Crystal	Method	Remark	Site-to-site jump frequency per path along the easiest direction at 25 °C [s⁻¹]	Site-to-site jump frequency per path along the easiest direction at 100 °C [s⁻¹]	Site-to-site jump frequency per path along the easiest direction at 250 °C [s⁻¹]	Site-to-site jump frequency per path along the easiest direction at 400 °C [s⁻¹]
a single Cu adatom on Cu(111) with Ir in a quarter of its top layer	transition-state theory on PBEsol with r2SCAN+rVV10's prefactor	not checked against measurements; the added element's arrangement is assumed	2.9e+07	2.9e+08	3.9e+09	1.7e+10
a single Pt adatom on Ru(0001), with a full layer of H in fcc hollows	transition-state theory on r2SCAN+rVV10	this method missed its lab check on barriers; a lower route may have been missed; a lower site may have been missed; the adatom is metastable, as it's lower once it enters or rearranges the surface; the prefactor is assumed, and may be tenfold off; only a scale, as the barrier is under 3 kT	5.1e+12	6.7e+12	9.8e+12	1.3e+13